First-principles data

When the ThSe (100)/MgB₄ (001) contact is calculated with r2SCAN+rVV10 with HSE06 band edges (remark: this method failed a lab check: a barrier's change between two metals on one substrate), the electron barrier is 0.816 eV and the hole barrier is -0.142 eV. When Na (110) on top of TaSi₂ (101̄0), coincidence cell 3 is calculated with r2SCAN+rVV10, the work of separation is 1.41 J/m², the shortest distance across is 2.82 Å and the contact potential is -1.48 eV. We ran r2SCAN+rVV10 with HSE06 band edges on InSe (0001) [P6₃/mmc] deposited on SrIn₂P₂ (0001), coincidence cell 2 and found that its valence offset (film less substrate) is -0.588 eV and its conduction offset (film less substrate) is -0.468 eV. When P213 PtAl(110) on I-43d Y2C3(110) is calculated with r2SCAN+rVV10, the work of separation is 2.90 J/m², the shortest distance across is 2.05 Å and the contact potential is 1.91 eV. When AlF₃ (0001) on top of rhombohedral Ga₂O₃ (0001), coincidence cell 3 is calculated with r2SCAN+rVV10, the work of separation is 1.81 J/m², the shortest distance across is 1.88 Å and the interface dipole is 2.19 eV. We ran r2SCAN+rVV10 with HSE06 band edges on the TmTl (110)/Ba₄As₂O (001) contact, coincidence cell 2 (remark: this method failed a lab check: a barrier's change between two metals on one substrate; 4f levels left out) and found that its electron barrier is -0.0618 eV and its hole barrier is 1.19 eV. We ran r2SCAN+rVV10 on PtAl (111) on top of SrZnO₂ (001) (remark: this method failed a lab check: work of separation) and found that its work of separation is 2.10 J/m². When P-3m1 TiSe2(0001) on Fm-3m NaI(100) is calculated with r2SCAN+rVV10, the shortest distance across is 3.70 Å and the interface dipole is 0.137 eV. We ran r2SCAN+rVV10 on InI (001) on top of rhombohedral Al₂O₃ (011̄2) and found that its work of separation is 0.542 J/m², its shortest distance across is 2.37 Å and its interface dipole is 0.0159 eV. When the NiTe₂–monolayer GaSe interface is calculated with r2SCAN+rVV10, the unrelaxed work of separation is 0.263 J/m², the spacing is 3.47 Å, the work function of the contact is 4.66 eV and the change of vacuum level on adding the sheet is -0.156 eV. When t-ZrO₂ (101) on top of InSe (0001) [P6̄m2] is calculated with r2SCAN+rVV10, the work of separation is 0.348 J/m², the shortest distance across is 3.09 Å and the interface dipole is 0.309 eV. We ran r2SCAN+rVV10 with HSE06 band edges on 1L-ZrNCl/1L-SnS (remark: unreliable, as it has next to no gap; this method failed a lab check: barrier for holes) and found that its hole barrier from the lower sheet into the upper is 2.33 eV. We ran r2SCAN+rVV10 on TaTe₂ (201̄) on top of cubic TaN (100) and found that its work of separation is 1.39 J/m², its shortest distance across is 2.83 Å and its contact potential is 1.83 eV. We ran r2SCAN+rVV10 with HSE06 band edges on the NbRh₃ (100)/Ba₂ZrO₄ (001) contact (remark: this method failed a lab check: a barrier's change between two metals on one substrate) and found that its electron barrier is 0.165 eV and its hole barrier is 4.44 eV. We ran r2SCAN+rVV10 with HSE06 band edges on the Cu (111)/ThS₂ (001) contact (remark: this method failed a lab check: a barrier's change between two metals on one substrate) and found that its electron barrier is 0.140 eV and its hole barrier is 1.51 eV. When LaTaO₄ (001) deposited on ZnF₂ (100), coincidence cell 2 is calculated with r2SCAN+rVV10 with HSE06 band edges, the valence offset (film less substrate) is 0.939 eV and the conduction offset (film less substrate) is -0.216 eV. We ran r2SCAN+rVV10 on 1L-MgBr₂/1L-WSe₂ and found that its binding energy is 12.3 meV/Å², its spacing is 3.62 Å and its interface dipole is -0.0794 eV. We ran HSE06+SOC on the interface of GaSb with In₀.₆₂₅Ga₀.₃₇₅As₀.₆₂₅Sb₀.₃₇₅, strained to GaSb (001) and found that its electron barrier from the first layer into the second is -0.641 eV, its hole barrier from the first layer into the second is 0.277 eV, its calculated first layer's gap is 0.589 eV and its calculated second layer's gap is 0.225 eV. When MgS (100) deposited on MnTiO₃ (0001) is calculated with r2SCAN+rVV10 with HSE06 band edges, the valence offset (film less substrate) is -0.0346 eV and the conduction offset (film less substrate) is 0.444 eV. When Se (101̄0) deposited on cubic CdSe (111)A is calculated with r2SCAN+rVV10 with HSE06 band edges, the valence offset (film less substrate) is 0.534 eV and the conduction offset (film less substrate) is 0.719 eV. We ran r2SCAN+rVV10 on MoSi₂ (001) on top of Mg₃P₂ (110) and found that its shortest distance across is 2.27 Å and its interface dipole is 0.926 eV. We ran r2SCAN+rVV10 on Fm-3m TiN(100) on I4/mmm Ba4As2O(001) (remark: this method failed a lab check: work of separation) and found that its work of separation is 0.649 J/m². When TiB₂ (101̄1) on top of Ba₂ZnO₃ (001) is calculated with r2SCAN+rVV10 (remark: this method failed a lab check: work of separation), the work of separation is 1.51 J/m². We ran r2SCAN+rVV10 with HSE06 band edges on Ho₂O₂Se (0001) deposited on CaHCl (001), coincidence cell 2 (remark: 4f levels left out) and found that its valence offset (film less substrate) is 2.47 eV and its conduction offset (film less substrate) is 0.511 eV.